Calculated properties

At the RPBE on rescaled r2SCAN geometries level, a suspended (111)-oriented film, 1.24 nm in thickness, of copper (Cu) in #225 (6 atomic layers) (remark: not checked against measurements) shows an excess energy with respect to bulk at 0 K of 0.133 eV/atom and an excess energy normalized by the nominal surface area at 0 K of 1.09 J m-2.
At the RPBE on rescaled r2SCAN geometries level, a free-standing 1 nm diameter [100] nanowire of CuAl2 in I4/mcm (33 atoms per repeat, as Al22Cu11) (remark: not checked against measurements; partly reconstructed from the ideal cut) shows an excess energy with respect to bulk at 0 K of 0.425 eV/atom and an excess energy normalized by the nominal surface area at 0 K of 1.14 J m-2.